Computed values

PBEsol on rescaled r2SCAN geometries gives an unsupported Ø 0.48 nm nanowire with [110] axial orientation, made of cubic osmium monosilicide (Pm-3m) (Os<sub>3</sub>Si<sub>3</sub> per period, 6 atoms in total) (remark: this method missed its lab check on elements' work functions; partly reconstructed from the ideal cut; counted from a Fermi level inside its gap) a work function Φ of 4.60 eV.
DFT (r2SCAN) gives an unsupported Ø 1.36 nm nanowire with [010] axial orientation, made of orthorhombic palladium monosilicide (Pnma) (Pd<sub>17</sub>Si<sub>17</sub> per period, 34 atoms in total) (remark: this method missed its lab check on elements' work functions) a work function Φ of 4.83 eV.
PBEsol on rescaled r2SCAN geometries gives a freestanding 0.51 nm thick membrane with (10-10) surface orientation, made of hexagonal titanium (P6<sub>3</sub>/mmc) (4 atomic layers, Ti termination top and bottom, bulk-truncated d<sub>12</sub> = 0.85 Å) (remark: this method missed its lab check on elements' work functions) a work function Φ of 3.89 eV.
PBEsol on rescaled r2SCAN geometries gives a free-standing 1.69 nm thick (110) film of Al2Sc (Fd-3m) (13 atomic layers, both faces Al-terminated) (remark: this method missed its lab check on elements' work functions) a work function Φ of 4.36 eV.
DFT (r2SCAN) predicts that a free-standing 2.93 nm thick (100) film of HfN (Fm-3m) (13 atomic layers) (remark: this method missed its lab check on elements' work functions) has a work function Φ of 2.13 eV.
rev-vdW-DF2 gives an adlayer of AlCl on the Al-terminated (100) surface of NiAl (supercell area of 1.0 nm²) a work function for an areal density of 1.0 adsorbates per nm² of 5.10 eV, a mean net charge per adsorbate from Bader analysis, coverage 1.0 per nm² of -0.09 e, a work function for an areal density of 3.0 adsorbates per nm² of 5.02 eV, a mean net charge per adsorbate from Bader analysis, coverage 3.0 per nm² of -0.35 e, a work function for an areal density of 4.0 adsorbates per nm² of 5.34 eV and a mean net charge per adsorbate from Bader analysis, coverage 4.0 per nm² of -0.31 e.
rev-vdW-DF2 gives CH<sub>3</sub> overlayer on Rh(100) (supercell area of 1.16 nm²) a work function for an areal density of 6.9 adsorbates per nm² of 4.80 eV, a mean net charge per adsorbate from Bader analysis, coverage 6.9 per nm² of -0.15 e, a work function for an areal density of 8.6 adsorbates per nm² of 4.66 eV, a mean net charge per adsorbate from Bader analysis, coverage 8.6 per nm² of -0.17 e, a work function for an areal density of 10.3 adsorbates per nm² of 4.63 eV and a mean net charge per adsorbate from Bader analysis, coverage 10.3 per nm² of -0.16 e.
RPBE on rescaled r2SCAN geometries predicts that a freestanding 1.12 nm thick membrane with (101) surface orientation, made of tetragonal copper dialuminide (I4/mcm) (slab of 18 atomic layers cleaved to leave Al 0.34 Å above the underlying Cu plane on each face, upper face carrying an ordered array of 4.3 O adatoms per nm²) (remark: this method missed its lab check on elements' work functions) has a mean work function φ (upper and lower surfaces) of 4.58 eV.
PBEsol on rescaled r2SCAN geometries predicts that an unsupported Ø 0.45 nm nanowire with [100] axial orientation, made of tetragonal diplatinum silicide (I4/mmm) (Pt<sub>2</sub>Si<sub>2</sub> per period, 4 atoms in total) (remark: this method missed its lab check on elements' work functions) has a work function Φ of 5.07 eV.
DFT (r2SCAN) predicts that a freestanding 0.61 nm thick membrane with (110) surface orientation, made of cubic Mo<sub>3</sub>Al (Pm-3n) (slab of 7 atomic layers cleaved to leave Mo 0.87 Å above the underlying Al plane on each face) (remark: this method missed its lab check on elements' work functions; magnetic here, unlike the bulk, perhaps spuriously) has a work function Φ of 3.79 eV.
PBEsol on rescaled r2SCAN geometries predicts that an unsupported Ø 0.82 nm nanowire with [100] axial orientation, made of orthorhombic hafnium disilicide (Cmcm) (Hf<sub>4</sub>Si<sub>8</sub> per period, 12 atoms in total) (remark: this method missed its lab check on elements' work functions; partly reconstructed from the ideal cut) has a work function Φ of 4.19 eV.
rev-vdW-DF2//r2SCAN+rVV10 gives Cl-adsorbed Co(0001) (θ = 6.3 Cl/nm², initially adsorbate-free surface) (0.63 nm² supercell) (remark: r2SCAN+rVV10 missed its lab check on level shifts) a work function Φ of 5.29 eV and a shift in work function (ΔΦ) caused by the surface modification of 0.06 eV.
RPBE on rescaled PBEsol geometries predicts that a freestanding 0.2 nm thick membrane with (111) surface orientation, made of cubic nickel (Fm-3m) (1 monolayer) (remark: this method missed its lab check on elements' work functions) has a work function Φ of 5.14 eV.
rev-vdW-DF2 gives an adlayer of CH<sub>3</sub>O on the Al-terminated (10-11) surface of Ni<sub>2</sub>Al<sub>3</sub> (supercell area of 1.21 nm²) (remark: the surface itself rearranges; may be far too high, as forms that rebuild the surface were set aside) a work function for an areal density of 11.6 adsorbates per nm² of 2.33 eV and a mean net charge per adsorbate from Bader analysis, coverage 11.6 per nm² of -0.91 e.
r2SCAN+rVV10 predicts that Br-adsorbed Ir(100) (θ = 10.2 Br/nm², initially adsorbate-free surface) (1.18 nm² supercell) (remark: this method missed its lab check on level shifts) has a work function Φ of 5.37 eV and a shift in work function (ΔΦ) caused by the surface modification of -0.37 eV.